- the reaction Ir(C2H4)(acac)* → Ir(C2H4)* + acac* on Ir(100), acac: acetylacetonate: rev-vdW-DF2 (remark: the saddle is mainly another motion than the bond's breaking) Ir-O distance in the transition state (breaking bond) 2.64 Å, magnitude of the transition state's imaginary frequency (rigid slab) 74 cm-1, net Bader charge on the adsorbate in the transition state -0.56 e, zero-point correction to the forward barrier -0.01 eV